crystal	space group	system	functional	remark	result
reaction Pt(CH3)3(Cp)* → Pt(CH2)(CH3)2(Cp)* + H* on Si-terminated PtSi(011) (axes b < a < c) precovered with 5.7 I per nm²	-	1.58 nm² cell	rev-vdW-DF2	this method missed its lab check on clean surfaces' barriers; the surface itself rearranges	Ea from the adsorbed reactant 2.35 eV
FeAl	Pm3̄m	in shear on (112) along [-1-11], other stresses relaxed	r2SCAN	a lower, probably false magnetic state was set aside; run without spin, though a magnetic state lies lower at the highest stress; past the first instability in r2SCAN	strain perpendicular to the slip plane at a shear strain of 26.2% 4.7 %; strain perpendicular to the slip plane at a shear strain of 27.1% 4.9 %; strain perpendicular to the slip plane at a shear strain of 28% 5.1 %
ZrC	Fm3̄m	Ti diffusing by the vacancy mechanism, on Zr's site, paired with a vacancy of Zr, rich limits set by the pure elements or spontaneous vacancies, ignoring other compounds	r2SCAN	this method missed its lab check; a lower path may be missing; diffusion in real samples may be far faster	activation energy for diffusion including vacancy formation in the zirconium-rich limit 12.00 eV; activation energy for diffusion including vacancy formation in the carbon-rich limit 10.85 eV
hybrid organosilica glass (SiCOH) with CH₂ substituted for one in four bridging oxygens (simulation cell Si₃₂C₁₆O₄₈H₃₂)	-	reaction Si-O + CH3OH → Si-OCH3 + H-O of one molecule with one Si-O bond, at one 1.62 Å bond picked as typical, with the attacked Si bonded to 3 O and 1 C, and the leaving O to 2 Si at an angle of 133° to the bond, in the product	r²SCAN+rVV10	the glass is a bond-switching model	attacked-Si Bader charge 3.13 e; Bader effective charge of the departing O atom -1.46 e; Bader charge of the molecule-derived O -1.40 e; atoms-in-molecules (AIM) net charge of the transferred hydrogen 0.64 e
oxygen vacancy with incorporated hydrogen near the interface between amorphous SiO₂ and the amorphous InGaZnO₄ beneath it	-	2.2 Å into the amorphous InGaZnO4 from interface 2	HISS	one site in one model; the passivant doesn't stay bonded at the defect; includes a wider rearrangement of the stack; an unsure charge correction; not checked against measurements	hydrogen binding energy (positive when bound, relative to the free atom) for EF at the bottom of the conduction band of amorphous InGaZnO₄ 2.66 eV
α-cristobalite SiO2(101) with 4.9 single silanols per nm²	-	N atom (in C6H20N4Ta; bonded to 2 C and Ta; one of 2 alike) of the adsorbed product of the step O-Ta(NMe2)4* + NH3 → O-Ta(NH2)(NMe2)3* + HNMe2 (earlier: Ta(NMe2)5 binds at O-H and loses NMe2 as HNMe2), coverage 0.61 per nm²	PBEsol ΔSCF on r²SCAN+rVV10 geometries	its lab check passed, but had no case like this; the product may have lower forms	N 1s core ionization energy (relative to the vacuum level of the surface with no adsorbate, calibrated using one experimental peak) 403.86 eV
MoN	Pnma	bound S–vacancy pair, with the vacancy on the N site,	r²SCAN+rVV10 on rescaled r²SCAN geometries	not checked against measurements; the small cell strains the interstitial, raising its energy	log₁₀ cv for 50% S trapping at 100 °C (cv in vacancies per host atom) -60.0; log₁₀ cv for 50% S trapping at 400 °C (cv in vacancies per host atom) -33.1; log₁₀ cv for 50% S trapping at 800 °C (cv in vacancies per host atom) -20.6
S at the Σ3 (112)[1-10] symmetric tilt grain boundary (coherent twin) in bcc W	-	substituting for W, 8.13 solute atoms per nm²	LAK + Landauer transport	the same calculation in r2SCAN missed its lab check on pure metals' clean boundaries; the solute changed the boundary's structure; may not be converged	increase in resistance-area product over the clean boundary 1.58 fΩ m²; specific resistance 2.68 fΩ m²; mean electron reflection probability 66.3 %; conductance per area from the Landauer formula 0.2469 ×10¹⁵ S/m²
amorphous-phase In₂O₃	-	O atom (bonded to 4 In; to 3 In without the defect; 2.72 Å from the defect) at an O vacancy (charge 0; the missing O was bonded to 3 In; nearest metals In at 1.9 Å, In at 2.0 Å, In at 2.3 Å, In at 2.5 Å and In at 3.4 Å)	HSE06 on r²SCAN geometries	such values missed their lab check; a learned potential made the glass; it may ionize in a larger cell; includes a lasting rearrangement of the glass	C_Q(¹⁷O) 4.23 MHz
amorphous In-Zn mixed oxide with a molar In-to-Zn ratio of 1:2	-	O atom (bonded to 2 In and 1 Zn; 2.84 Å from the defect) at an O vacancy holding one H (charge -1; as H on metal; the missing O was bonded to 3 In and 2 Zn; nearest metals In at 1.8 Å, Zn at 2.1 Å, In at 2.3 Å, In at 2.8 Å and Zn at 2.9 Å)	HSE06 on r²SCAN geometries	such values missed their lab check; a learned potential made the glass; it may ionize in a larger cell; metals trap two of the electrons, and in HSE06 such forms are almost never as stable as charge +1	C_Q(¹⁷O) 3.49 MHz
antipolar orthorhombic ZrO₂ (Pbca) with 3.12% N substitution on the anion sublattice and 1.56% compensating vacancies on the O sublattice	-	clamped to the polar phase's (111) plane at 0% biaxial strain, in its own lowest orientation, Zr32O61N2 cell	r2SCAN	not checked against measurements	relative energy with respect to the ferroelectric Pca2_1 film -7.2 meV per formula unit
TiO₂	P4₂/mnm	rutile-type structure, in tension along [100], other stresses relaxed	r2SCAN	past the first instability in r2SCAN	relative change in volume ΔV/V0 under 32.5% tensile strain 14.4 %; relative change in volume ΔV/V0 under 35% tensile strain 16.0 %
ZnInGaO4	R3m	interstitial Al, ordered model, charge +3, no free-carrier scattering, 1e20 defects/cm³	PBEsol (partly with r²SCAN force constants) + T-matrix and Boltzmann transport	the same calculation in r2SCAN missed its lab check on dopants that give free carriers; the defect's scattering is probably a little low; the real, disordered material conducts heat much less well	phonon thermal conductivity normal to the c-axis at 300 K 15.4 W m⁻¹ K⁻¹; lattice thermal conductivity along the c axis at 300 K 11.4 W m⁻¹ K⁻¹
β-Si3N4(0001) with 6.0 Si-H and 6.0 NH per nm²	-	band of the bend of NH bonded to two Si (mixed with the antisymmetric Si-N stretch of NH bonded to two Si; 9 modes per cell), 1.5 nm² cell	r²SCAN+rVV10	-	contribution of the assigned motion to the band 78 %
ordered Hf₀.₅Zr₀.₅O₂	P2₁	Auᵢ defect, an ordered alloy	DD-RSH-CAM	a lower state may be missing; spin-orbit coupling matters here, and is left out; the carriers may be the host's own; less sure for a partly filled d or f shell; this method missed its lab check	E(+1/-1) - E_VBM 4.10 eV; E_CBM - E(+1/-1) 2.62 eV
monoclinic HfO₂	P2₁/c	Sr_{Hf}–V_{O} center, in its lowest form at each charge	DD-r²SCAN	not checked against measurements	minimum eigenvalue of the elastic dipole tensor P(q = -2), electron chemical potential at the VBM (positive for a defect that expands the host) 7.9 eV; middle principal elastic dipole moment at charge -2, Fermi level at VBM (sign convention: positive expands the crystal) 14.0 eV; largest principal value of the elastic dipole tensor in charge state -2 with the Fermi level at the VBM (positive for lattice expansion) 24.2 eV